Simulation summary

When ZrIrIn₅ intermetallic (P4/mmm, tetragonal) is calculated with mBEEF, the near-Fermi-level density of states (DOS, window half-width ≈ 0.2 eV) is 0.412 states/eV per atom.